Calculated properties

crystal	symmetry	case	functional	result	experimental value
Zn3Ca2O5	Immm	-	DFT-PBE	V/N 12.4 Å^3/atom	-
calcite-type zinc carbonate	-	+1.6% biaxial strain in the (0001) plane, other dimensions held	DFT-r2SCAN	lowest optical-branch frequency at the BZ center (negative for an imaginary mode) 145.3 cm-1; one-third of the trace of the high-frequency dielectric tensor 3.232; n_∞ (orientational average) 1.798; linear birefringence (e-ray index minus o-ray index) -0.235	unstrained ZnCO3 (R-3c): refractive index = 1.7; unstrained ZnCO3 (smithsonite, R-3c): size of the birefringence = 0.228 (at 589 nm)